Calculations on Na4SrCaV8O24 (P422) with r2SCAN+rVV10 (remark: doubtful: it includes the strain energy of another functional's geometry) yield a mixing enthalpy with respect to P4/nbm Na2SrV4O12 and P4/nbm Na2CaV4O12 of 0.873 meV/atom.